{"compound": "bare Cu(111) substrate", "system": "ordered monolayer of the alkyne C14H26 (R-C≡CH → RCC* + ½ H2, R = dodecyl), 5.21 molecules/nm², 2 per cell", "method": "rev-vdW-DF2", "remark": "this kind of calculation missed its lab check", "coating thickness t (highest atom of the surface before coating to highest atom of the monolayer, H ignored) [Å]": 15.3}
{"compound": "clean monoclinic HfO2(-111)", "system": "ordered monolayer of the sulfonic acid C18H38O3S (R-SO3H → RSO3* + H*, R = octadecyl, H* on a surface anion), 4.58 molecules/nm², 2 per cell", "method": "rev-vdW-DF2", "remark": "this kind of calculation missed its lab check", "coating thickness t (highest atom of the surface before coating to highest atom of the monolayer, H ignored) [Å]": 20.1}